formula; space group; functional; unscreened intraband plasma energy [eV]; smallest principal Drude plasma energy ħω_p [eV]; lowest plasmon energy ħω_pl [eV]; plasmonic figure of merit −ε′/ε″ at 633 nm; solar absorptance of an opaque sample [%]; luminous transmittance of a 10 nm thick film [%]
tetragonal ZnFeMn2; P4mm; DFT-r2SCAN; 3.25; 2.35; 12.38; 0.43; 37; 29